Computed values

- HfO2 (space group Pca21), Ti on Hf's site, charge +2, spin 1, about C1 symmetry, nucleus: Ti with 7 O at 1.91 to 2.25 Å, part of the defect, 2.25 Å from the atom with the most spin: DFT-HSE06 (remark: transition-metal guests' couplings missed their lab check; a lower, rearranged state exists; the electron may be partly the host's own; the orbital term is left out, and may be large) axial component of the ⁴⁷Ti hyperfine tensor, (A∥ − a_iso)/2 0.11 MHz